{"compound": "alpha-alumina", "system": "F at the O position next to H at an interstitial site, defect charge 0, C1 point symmetry", "method": "PBEsol at r²SCAN's lattice", "mean distance from H to 2 Al neighbours (for the defect's H, 80-site cell, one k-point) [Å]": 1.778, "bond length F-Al (the shortest at the defect, 80-site cell, one k-point) [Å]": 1.786}
{"compound": "rhombohedral lanthanum aluminate", "space_group": "R-3c", "system": "vacancy on the O sublattice next to H at an interstitial site, defect charge +1, C2 point symmetry", "method": "PBEsol at r²SCAN's lattice", "remark": "the H fills the vacancy", "mean distance from H to 2 Al neighbours (for the defect's H, 80-site cell, one k-point) [Å]": 2.003}